Relaxed structures from a DFT study of one impact of a neutral 25 eV Ar atom on hydroxylated monoclinic HfO2(-111), with 2.3 terminal OH and 2.3 bridging OH per nm², after adding 6.1 HF per nm²; incident along the normal, aimed at a point 0.1 Å from the highest Hf atom, on a line that passes 1.56 Å from H 0.9 Å above the top and 1.62 Å from H 0.8 Å above the top

They can include metastable forms, forms that only their symmetry keeps from distorting, and reference structures, such as a clean host or a free molecule. Many lattices were held, and may come from another functional. Learned potentials proposed many of the starting structures, and made any amorphous part.

A slab (8 F, 20 H, 48 Hf and 102 O atoms), relaxed in r2SCAN with the first 39 atoms held:
178
Lattice="11.8704 0 0 -4.9449 11.0328 0 0 0 29.7" pbc="T T F"
H 5.751 0.775 2.004
H 0.148 4.439 2
H 6.411 8.122 2.001
O 6.536 0.742 2.556
O 0.933 4.409 2.553
O 7.196 8.091 2.554
H 7.313 2.317 2.789
H 1.708 5.995 2.787
H -3.897 9.674 2.787
O 7.827 3.063 3.194
O 2.221 6.74 3.193
O -3.384 10.418 3.194
O 10.59 0.437 3.717
O 4.985 4.115 3.717
O -0.62 7.793 3.717
O 4.18 0.523 3.891
O -1.425 4.201 3.891
O 4.84 7.878 3.891
O 1.743 1.992 4.309
Hf 9.5 2.307 4.263
O 8.008 5.67 4.308
Hf 3.895 5.984 4.263
O 2.403 9.348 4.307
Hf -1.71 9.662 4.263
Hf 6.26 0.164 4.485
O 8.253 0.694 4.528
Hf 3.756 2.563 4.468
Hf 0.655 3.841 4.484
O 2.648 4.372 4.528
Hf -1.849 6.241 4.467
Hf 6.92 7.519 4.484
O -2.957 8.05 4.527
Hf 4.416 9.918 4.467
Hf 0.508 0.409 4.787
Hf 6.774 4.087 4.787
Hf 1.168 7.764 4.787
O 5.817 2.115 5.188
O 0.213 5.793 5.187
O 6.478 9.47 5.187
O -0.559 2.242 5.383
O 5.707 5.92 5.382
O 0.101 9.598 5.382
O 8.511 3.205 5.736
O 2.906 6.884 5.734
O -2.698 10.561 5.736
O 3.706 2.785 6.435
O -1.896 6.464 6.434
O 4.369 10.139 6.432
O 6.627 0.153 6.803
O 1.022 3.828 6.804
O 7.29 7.507 6.805
O 0.202 0.29 6.95
O 6.469 3.969 6.95
O 0.861 7.644 6.948
Hf 5.488 1.975 7.3
Hf -0.114 5.651 7.304
Hf 6.151 9.326 7.299
O 4.215 0.394 7.547
O -1.391 4.07 7.544
O 4.875 7.746 7.545
Hf -0.266 2.281 7.568
Hf 6.001 5.958 7.569
Hf 0.393 9.634 7.566
O 9.636 1.659 7.732
O 4.034 5.334 7.73
O -1.573 9.016 7.732
Hf 8.523 3.492 7.756
Hf 2.918 7.16 7.755
Hf -2.688 10.848 7.758
Hf 8.377 0.091 8.002
Hf 2.768 3.771 8.011
Hf -2.829 7.446 8.008
O 1.769 1.794 8.349
O 8.041 5.471 8.347
O 2.435 9.143 8.34
O 7.235 1.952 8.538
O 1.634 5.624 8.537
O -3.972 9.307 8.538
O 4.496 2.859 8.881
O -1.109 6.532 8.882
O 5.153 10.209 8.873
O -0.274 2.62 9.6
O 6.002 6.293 9.598
O 0.394 9.967 9.595
O 8.871 3.546 9.964
O 3.272 7.216 9.963
O -2.335 10.903 9.965
O 8.047 0.005 10.126
O 2.446 3.686 10.139
O -3.154 7.368 10.135
Hf 1.427 1.722 10.49
Hf 7.715 5.399 10.487
Hf 2.114 9.058 10.47
O 0.181 0.129 10.675
Hf 7.571 2.009 10.748
O 6.45 3.811 10.687
O 0.851 7.479 10.678
Hf 1.969 5.685 10.783
Hf -3.637 9.367 10.753
Hf 4.506 3.193 10.883
Hf -1.096 6.871 10.893
Hf 5.158 10.548 10.876
O 5.625 1.389 10.96
O 0.026 5.068 10.969
O 6.29 8.752 10.959
Hf -1.24 3.494 11.186
Hf 5.031 7.169 11.176
Hf -0.574 10.838 11.173
O 9.614 1.509 11.489
O 4.039 5.179 11.495
O -1.578 8.872 11.498
O 3.199 1.66 11.702
O -2.39 5.342 11.702
O 3.87 9.018 11.699
O 0.459 2.569 12.09
O 6.754 6.274 12.075
O 1.139 9.908 12.06
O 7.595 2.414 12.757
O 2.02 6.077 12.775
O -3.586 9.784 12.757
O 4.856 3.234 13.103
O -0.747 6.947 13.08
O 5.503 10.62 13.055
O 10.237 3.401 13.303
O 4.659 7.083 13.291
O -0.9 10.783 13.322
Hf 9.322 1.411 13.582
Hf 3.727 5.087 13.596
Hf -1.877 8.769 13.594
O 2.431 3.522 13.848
Hf 3.489 1.714 13.856
Hf -1.985 5.398 13.912
O -3.129 7.215 13.877
Hf 4.262 9.059 13.906
O 3.113 10.878 13.865
Hf 0.426 2.959 14.122
Hf 6.721 6.656 14.084
Hf 1.164 10.181 14.064
O 1.632 1.102 14.225
O 7.917 4.82 14.184
O 2.322 8.448 14.214
Hf 6.618 3.346 14.303
Hf -4.668 10.58 14.314
F 5.698 1.249 14.444
Hf 0.96 6.874 14.413
O 0.013 4.952 14.507
O 6.291 8.651 14.504
O 11.04 1.364 14.693
O 5.481 5.076 14.69
O -0.146 8.725 14.7
F 8.277 2.279 15.214
F 2.755 5.908 15.213
F -2.921 9.617 15.233
F 3.689 2.107 15.848
F -2.125 5.634 15.948
F 4.242 9.543 15.921
O 1.68 10.485 16.246
O 0.965 2.843 16.289
H 8.249 6.291 16.331
O 7.354 6.731 16.267
H 1.925 2.724 16.438
O 6.109 2.93 16.441
F 0.737 6.913 16.423
H 2.601 10.145 16.363
H 5.143 2.685 16.477
H 7.497 7.665 16.507
H 5.742 10.073 16.524
O 6.66 10.47 16.537
H 6.587 2.119 16.706
H 11.492 0.355 16.852
H 0.594 3.602 16.893
H 1.064 9.976 16.884
H -0.974 4.862 17.18
H 0.155 8.261 17.298
H -0.902 9.382 17.307
H 0.365 5.514 17.407
O -0.134 4.703 17.664
O -0.045 9.144 17.699

A slab after an impact (7 F, 19 H, 48 Hf and 102 O atoms), relaxed in r2SCAN with the first 39 atoms held:
176
Lattice="11.8704 0 0 -4.9449 11.0328 0 0 0 29.7" pbc="T T F"
H 5.751 0.775 2.004
H 0.148 4.439 2
H 6.411 8.122 2.001
O 6.536 0.742 2.556
O 0.933 4.409 2.553
O 7.196 8.091 2.554
H 7.313 2.317 2.789
H 1.708 5.995 2.787
H -3.897 9.674 2.787
O 7.827 3.063 3.194
O 2.221 6.74 3.193
O -3.384 10.418 3.194
O 10.59 0.437 3.717
O 4.985 4.115 3.717
O -0.62 7.793 3.717
O 4.18 0.523 3.891
O -1.425 4.201 3.891
O 4.84 7.878 3.891
O 1.743 1.992 4.309
Hf 9.5 2.307 4.263
O 8.008 5.67 4.308
Hf 3.895 5.984 4.263
O 2.403 9.348 4.307
Hf -1.71 9.662 4.263
Hf 6.26 0.164 4.485
O 8.253 0.694 4.528
Hf 3.756 2.563 4.468
Hf 0.655 3.841 4.484
O 2.648 4.372 4.528
Hf -1.849 6.241 4.467
Hf 6.92 7.519 4.484
O -2.957 8.05 4.527
Hf 4.416 9.918 4.467
Hf 0.508 0.409 4.787
Hf 6.774 4.087 4.787
Hf 1.168 7.764 4.787
O 5.817 2.115 5.188
O 0.213 5.793 5.187
O 6.478 9.47 5.187
O -0.559 2.245 5.378
O 5.705 5.92 5.383
O 0.102 9.599 5.384
O 8.511 3.209 5.739
O 2.908 6.885 5.736
O -2.699 10.563 5.734
O 3.716 2.791 6.437
O -1.9 6.464 6.423
O 4.364 10.153 6.433
O 6.63 0.162 6.806
O 1.028 3.83 6.794
O 7.283 7.515 6.794
O 0.203 0.3 6.943
O 6.467 3.971 6.954
O 0.868 7.652 6.953
Hf 5.498 1.981 7.313
Hf -0.111 5.651 7.286
Hf 6.143 9.342 7.298
O 4.217 0.402 7.542
O -1.39 4.079 7.547
O 4.878 7.756 7.548
Hf -0.266 2.287 7.552
Hf 6.001 5.964 7.569
Hf 0.398 9.645 7.565
O 9.636 1.676 7.73
O 4.037 5.34 7.73
O -1.569 9.026 7.734
Hf 8.517 3.501 7.77
Hf 2.926 7.173 7.756
Hf -2.685 10.857 7.752
Hf 8.374 0.116 8.019
Hf 2.783 3.767 8.003
Hf -2.841 7.459 7.986
O 1.774 1.803 8.341
O 8.029 5.489 8.344
O 2.447 9.157 8.34
O 1.641 5.625 8.524
O -3.973 9.322 8.523
O 7.237 1.96 8.556
O -1.115 6.548 8.833
O 4.502 2.856 8.907
O 5.153 10.246 8.867
O -0.264 2.619 9.58
O 5.978 6.286 9.607
O 0.416 10.012 9.59
O 8.857 3.576 9.974
O 3.292 7.22 9.967
O -2.333 10.921 9.955
O 2.455 3.695 10.13
O -3.148 7.387 10.113
O 8.047 0.02 10.161
Hf 1.442 1.733 10.481
Hf 7.674 5.434 10.5
Hf 2.134 9.075 10.462
O 0.862 7.495 10.576
O 0.186 0.155 10.678
O 6.445 3.82 10.71
Hf 1.983 5.686 10.715
Hf -3.643 9.383 10.745
Hf 7.567 2.047 10.835
Hf -1.077 6.924 10.811
Hf 4.514 3.203 10.922
O 0.024 5.098 10.907
O 6.281 8.775 10.908
Hf 5.162 10.575 10.873
O 5.637 1.396 11.034
Hf -1.22 3.498 11.133
Hf 5.065 7.169 11.227
Hf -0.574 10.842 11.167
O 9.613 1.553 11.471
O 4.025 5.175 11.532
O -1.581 8.9 11.47
O 3.202 1.67 11.698
O -2.367 5.375 11.662
O 3.89 9.017 11.702
O 0.478 2.631 12.064
O 6.773 6.326 12.087
O 1.101 9.843 12.065
O 1.981 6.102 12.719
O -3.576 9.77 12.742
O 7.612 2.47 12.849
O -0.721 6.992 12.948
O 5.505 10.71 13.035
O 4.822 3.255 13.201
O 10.29 3.413 13.273
O 4.602 7.054 13.345
O -0.9 10.776 13.329
Hf 9.309 1.427 13.572
Hf 3.757 5.092 13.641
Hf -1.861 8.797 13.589
Hf -2.026 5.439 13.694
O 3.075 10.88 13.718
Hf 3.485 1.735 13.846
Hf 4.255 9.085 13.848
O 2.389 3.574 13.889
O -3.046 7.223 14.021
O 1.564 1.161 14.07
Hf 0.41 2.981 14.109
O 7.974 4.854 14.116
Hf 1.153 10.181 14.056
Hf 0.946 6.865 14.226
O 6.273 8.699 14.249
Hf 6.733 6.7 14.273
O 2.314 8.462 14.252
Hf -4.665 10.59 14.311
F 5.678 1.233 14.417
Hf 6.696 3.394 14.618
O -0.178 5.109 14.651
O -0.131 8.649 14.739
O 11.03 1.383 14.785
O 5.466 5.074 14.771
F 2.563 5.939 15.231
F -2.858 9.726 15.168
F 8.358 2.15 15.27
F 4.268 9.713 15.816
F 3.501 1.878 15.856
O 6.968 7.102 16.225
O 1.76 10.597 16.231
O 1.023 3.017 16.254
H 2.714 10.32 16.288
H 6.666 0.53 16.447
H 1.881 2.559 16.404
F 7.318 4.175 16.441
H 10.589 1.674 16.515
H 7.068 9.054 16.519
O 6.828 10.024 16.451
O 5.937 2.292 16.564
H 5.843 9.998 16.554
H 4.975 2.113 16.686
H 7.096 6.331 16.805
H 0.33 2.667 16.894
H 6.267 2.975 17.19
O 10.731 2.016 17.434
H 9.994 2.636 17.576
H 0.546 10.528 18.038
O 5.121 0.158 18.647
H 0.065 10.719 19.487
